Computed values

When the removal of one surface atom as SiF4(g) on F-adsorbed Si(111) (θ = 5.2 F/nm², clean starting surface: 2×2 with adatoms and rest atoms) (1.53 nm² supercell) is calculated with r2SCAN+rVV10 (remark: not checked against measurements; a rebuilt layer, which a real surface needn't reach; an upper bound), the removal energy (at the easiest site found, with any ligands taken from the surface) is 2.31 eV.